| Crystal | System | Functional | Remark | Change in mean electron barrier of both interfaces on polarization reversal (Pup − P_down) [eV] |
|---|---|---|---|---|
| short-circuited Al(001)/PbTiO3(001)/Al(001) capacitor with a tetragonal P4mm film | 16 cation planes, TiO2/PbO terminated (bottom/top), fcc Al electrodes strained to the film, abrupt monodomain model | r²SCAN+rVV10 | not checked against measurements; carriers spilled into the film in r2SCAN+rVV10, so barriers and fields reflect a pinned band edge, not the interface; an electrode reconstructed; sensitive to the k-mesh | 0.20 |